Task: estimate the DFT-HSE06 result for Pt_Si–F_i in Si (charge 0, spin 1/2, about Cs symmetry, nucleus: Si with 4 Si at 2.34 to 2.37 Å, 4.02 Å from the atom with the most spin, mean of 2 alike) (remark: sensitive to the k-mesh).
Answer: integrated spin magnetization in the atom's Voronoi volume 0.021 electrons, s-projected spin magnetization within the atom's PAW sphere 0.002 electrons and l = 1 component of the spin population in the atom's PAW sphere 0.009 electrons